DFT results

Ru_Hf in monoclinic HfO₂ (charge 0, spin 1, about C1 symmetry, nucleus: Ru with 6 O at 1.92 to 2.19 Å, part of the defect and with the most spin) was studied in DD-PBE0 on HSE06 geometries (remark: transition-metal guests' couplings missed their lab check; the orbital term is left out, and may be large), where its A_iso(¹⁰¹Ru) equals 73.6 MHz and its ¹⁰¹Ru uniaxial hyperfine parameter (A∥ − A_iso)/2 equals 19.6 MHz.